{"formula": "W2B3", "sg": "Cmcm", "xc": "PBEsol", "remark": "without LO-TO splitting", "highest phonon wavenumber at q = 0 (without LO–TO splitting) [cm⁻¹]": 822}
{"formula": "Ca2CoI6", "sg": "P-31m, No. 162", "case": "at 1 GPa", "xc": "MVS", "magnetization M [μB/atom]": 0.3}
{"formula": "AgAlO2", "sg": "P63/mmc", "case": "+2.4% shear strain between [11-20] and [1-100]", "xc": "PBEsol", "remark": "doubtful: two programs disagree under PBEsol", "harmonic mean of the directional hole effective masses [m₀]": 2.324}
{"formula": "Co2Mo3Ni2Ta", "sg": "Fmm2, No. 42", "xc": "r2SCAN+rVV10", "density of states within about 0.2 eV of the Fermi energy [states/eV per atom]": 0.716}
{"formula": "Sr2HgAsSb", "sg": "Cmc21", "case": "-0.5% biaxial strain in the (001) plane", "xc": "BEEF-vdW", "energy relative to the unstrained structure [meV/atom]": 0.382, "mean biaxial stress (tension positive) [GPa]": -0.357}
{"formula": "ordered Mg0.5Zn0.5Se", "sg": "P-6m2, No. 187", "case": "+3% uniaxial strain along [0001], other dimensions held", "xc": "PBEsol", "energy relative to the unstrained structure [meV/atom]": 4.182, "stress along the uniaxial loading direction (positive for tension) [GPa]": 1.920}
{"formula": "O8PbSrV2", "sg": "P-3, No. 147", "xc": "PBEsol", "remark": "doubtful", "harmonic mean of the directional hole effective masses [m₀]": 2.240}
{"formula": "As4BGa4Sb", "sg": "R3m, No. 160", "case": "on the lattice of Ga4BP4Sb", "xc": "r²SCAN", "density of states within about 0.2 eV of the Fermi energy [states/eV per atom]": 0.051}